wurtzite GaN (P63mc), Al on Ga's site next to interstitial F, charge 0, spin 1/2, about Cs symmetry, nucleus: N with 4 Ga at 1.92 to 1.96 Å, 2.79 Å from the atom with the most spin, mean of 2 alike | DD-PBE0 on HSE06 geometries (remark: this charge is never the stable one) | ¹⁴N Fermi contact hyperfine constant 2.11 MHz | axial part b of the ¹⁴N hyperfine interaction (A∥ = a_iso + 2b) 1.20 MHz | CQ(¹⁴N) -0.53 MHz | Voronoi spin population of the atom 0.017 electrons
the reaction SiH2I2* → SiH2I* + I* on Co/Si-terminated CoSi(100) precovered with 1.9 (EtCp) per nm², 1.56 nm² cell | optB88-vdW//rev-vdW-DF2 (remark: the same calculation in rev-vdW-DF2 missed its lab check on clean surfaces' barriers; the barrier may be too low, as DFT didn't follow the whole path; the clean surface's cell may differ in width) | transition-state destabilization relative to the clean surface, both energies referenced to the gas (positive = less stable) 0.62 eV